Calculated properties

r²SCAN+rVV10 gives LuYGeAs (R3m) a bulk modulus of 79 GPa.

DFT (r2SCAN) predicts that Li₃Be₃As₂P (P4/nmm) has a bulk modulus of 59 GPa.

r²SCAN+rVV10 predicts that Li₂IrF (P6₃/mmc) has a bulk modulus of 134 GPa.

DFT (r2SCAN) predicts that Na₄Pd₂O (I4/mmm) has a bulk modulus of 56 GPa.

DFT (r2SCAN) gives Ca₄LaO₅ (I4/m) a bulk modulus of 118 GPa.

DFT (r2SCAN) gives inverse spinel Mg₂SnO₄ (Imma) a bulk modulus of 147 GPa.

r²SCAN+U predicts that Cu₃Ga₂VO₆ (Cmcm) has a bulk modulus of 168 GPa.

DFT (r2SCAN) gives HgZnGeS₄ (I4̄) a bulk modulus of 43 GPa.